[DFT-PBEsol] V2GaC MAX phase(10-10), film thickness 7.5 Å: workfunction = 4.14 eV
[MACE-MPA-0 (machine-learned potential)] monoclinic Sc2C3N6 (C2/m, #12): K0 = 142 GPa
[r2SCAN+rVV10] monoclinic SrAgCrTe3(0 1 0) (P21/m, #11), film thickness 6.3 Å: maximum site-projected spin moment = 3.594 Bohr magnetons
[DFT (r2SCAN)] orthorhombic WP2 (Cmc21, #36), cobalt substitutional on tungsten, 1 in every 12 substituted: a-axis lattice constant = 3.173 Å, lattice parameter b = 11.18 Å, lattice parameter c = 4.974 Å, doped-site bond distance d_avg, averaged over the 7 nearest neighbours = 2.474 Å, relative change in volume per atom = -0.589 %